Calculated properties

GaIn2P2As (I-4m2), biaxially strained by +1.5% in the (001) plane
functional: PET-MAD-S 1.6+D3(BJ) (machine-learned potential)
total energy per atom referenced to zero strain: 3.106 meV/atom
mean in-plane stress σ∥ (positive = tensile): 1.345 GPa

Mg2STe (P3m1), -2% uniaxial strain along [0001]
functional: PBEsol
total energy per atom referenced to zero strain: 1.538 meV/atom
σ (uniaxial, tension positive): -0.877 GPa

WV2 (Fd-3m)
functional: HSE06
theoretical energy band gap: 0.00 eV

TaTi2Mg (Cmmm)
functional: PET-MAD-S 1.6 (machine-learned potential)
remark: doubtful: it relaxed to a cell whose proportions differ from the given one's by over 8%
cell volume per atom: 18.7 Å³/atom

HfPtS3Te (P3m1)
functional: rVV10
cell volume per atom: 23.4 Å³/atom

Sn2VNb5 (P-4m2)
functional: PBEsol
theoretical energy band gap: 0.00 eV

GaY4PS2 (P2/m)
functional: HSE06
theoretical energy band gap: 0.00 eV

bismuth oxyselenide (I4/mmm), biaxially strained by -1.5% in the (110) plane
functional: PBEsol+D3
total energy per atom referenced to zero strain: 4.620 meV/atom
mean in-plane stress σ∥ (positive = tensile): -2.810 GPa

Cs2TeF4Br2 (I4/mmm)
functional: r2SCAN
frequency of the highest optical mode at Γ in the computed cell: 477.4 cm⁻¹

lanthanum lutetium oxide (Pmn21)
functional: LDA (VWN)
theoretical energy band gap: 2.39 eV
measured: LaLuO3 (perovskite, Pnma): optical gap 5.6 eV

HgZn4S5 (R3m)
functional: DD-RSH-CAM
theoretical direct gap Eg,dir: 2.386 eV

Nb3Hf2N4 (P-3m1)
functional: SevenNet-0 (machine-learned potential)
minimum optical phonon frequency ω_min at the Γ point (imaginary modes negative): 51.65 cm⁻¹

vanadium diboride (P63/mmc)
functional: LDA
DOS near EF (about ±0.4 eV): 0.226 states/eV per atom

TaCs3S2Se2 (Fmm2), biaxially strained by +1% in the (001) plane
functional: r2SCAN
minimum optical phonon frequency ω_min at the Γ point (imaginary modes negative): 33.57 cm⁻¹

AgCa2LiCl6 (R3)
functional: AM05
theoretical direct gap Eg,dir: 3.735 eV

2H-gold, uniaxially strained by +0.5% along [11-20]
functional: OFR2
DOS near EF (about ±0.2 eV): 0.293 states/eV per atom
mean carrier speed at the Fermi energy: 13.21 10⁵ m/s

YAlC (Cmcm)
functional: HSE06
DOS near EF (about ±0.2 eV): 0.101 states/eV per atom
Voigt–Reuss–Hill shear modulus: 77.85 GPa
E_VRH: 188.5 GPa
νH: 0.210
polycrystalline longitudinal sound velocity: 6.984 km/s
polycrystalline shear wave velocity: 4.230 km/s

CdSr2H6 (Fm-3m)
functional: PBEsol
cell volume per atom: 12.4 Å³/atom

IrV3 (Fm-3m)
functional: PBEsol
DOS near EF (about ±0.2 eV): 0.749 states/eV per atom
mean carrier speed at the Fermi energy: 2.750 10⁵ m/s
direction-averaged ωp: 3.485 eV
direction-averaged resistivity scaling figure of merit (ρ0λ): 13.04 10⁻¹⁶ Ω m²

stannite-type InMn2CuSe4 (I-42m), biaxially strained by -2.25% in the (001) plane
functional: PBEsol
minimum optical phonon frequency ω_min at the Γ point (imaginary modes negative): 52.22 cm⁻¹

GaIrFeHf (F-43m)
functional: TM
formation energy from the elements: -0.63 eV per atom

Au10NbTa (C2/m)
functional: HSE06
formation energy from the elements: 0.09 eV per atom

NiTe5 (Cmmm), at 1.5 GPa
functional: HSE06
DOS near EF (about ±0.2 eV): 0.264 states/eV per atom

Al3As2N (Cmc21)
functional: rMS-RPBEl
remark: doubtful: it includes the strain energy of another functional's geometry
mixing energy relative to AlN and AlAs in the P63mc structure: 134.6 meV/atom